intermetallic Li4PdCdIn2 [R3m] by PET-OMAD-S (machine-learned potential) → heat of formation -0.4 eV/atom
indium yttrium scandium nitride In4YSc3N8 [P3m1], -3% isotropic strain within the (11-20) plane by r2SCAN meta-GGA → a-axis length 3.556 Å, unit-cell edge length c 21.25 Å, D_calc 5.499 g cm⁻³, mean nearest-neighbour distance 2.125 Å, min. Y–1NN distance 2.172 Å, d_max from Y to its first coordination shell 2.321 Å
ordered Zr0.5Ti0.5N [R-3m], -2.4% isotropic strain within the (0001) plane by DFT (PBE) → out-of-plane strain normal to (0001) 1.964 %
ordered Ca0.5Sr0.5TiO3 [Pmm2] by MACE-MPA-0 (machine-learned potential) → average volume per atom 12 Å³ per atom